| Crystal | Case | Theory | Remark | Result |
|---|---|---|---|---|
| SiH2I2 adsorbed on Si0.5Ge0.5(100), with OH on each dimer's Si and H on its Ge, on alternate sides of the row | coverage 0.82 per nm², intact | r2SCAN+rVV10 | one random arrangement of the alloy; at best metastable, as a reacted form is lower in r2SCAN+rVV10 | surface deformation energy 0.06 eV; adsorbate deformation energy 0.03 eV; interaction energy between the distorted adsorbate and distorted surface -0.64 eV; nonlocal dispersion contribution to the adsorption energy -0.29 eV; ΔZPE of adsorption 0.01 eV; highest adsorbate harmonic frequency 2293 cm^-1 |
| a shorted capacitor of wurtzite AlN (0001) between Nb(111) electrodes | 8 cation planes thick, bcc Nb strained to fit the film, abrupt single-domain model, planes counted from the interface that the polarization points away from | r2SCAN+rVV10 | not checked against measurements; an electrode reconstructed | local cation–anion polar displacement normal to the interface at cation plane 1 0.61 Å; local cation–anion polar displacement normal to the interface at cation plane 2 0.59 Å; local cation–anion polar displacement normal to the interface at cation plane 3 0.59 Å; local cation–anion polar displacement normal to the interface at cation plane 4 0.59 Å; local cation–anion polar displacement normal to the interface at cation plane 5 0.59 Å; local cation–anion polar displacement normal to the interface at cation plane 6 0.59 Å |
| the gas-phase insertion SnCl4 + SiHCl → Sn(SiHCl2)Cl3 | - | PBE0-D3(BJ) on a saddle from the learned potential OrbMol-v2 | not checked against measurements; DFT didn't confirm this saddle | singlet transition-state energy without ZPE relative to the free reactants -34.1 kJ/mol |
| Cr in place of Ga at the 180° domain wall on (21-30) in wurtzite GaN | an IDB* with a kink every 2½ cells, whose step moves those kinks, charge 0, one defect per 87 Å² of wall | LDA on r2SCAN+rVV10 geometries | not checked against measurements; one structure has almost no gap | defect–domain-wall binding energy (positive = attractive) 0.304 eV; unsigned energy difference of the defect between the two domains 0.003 eV |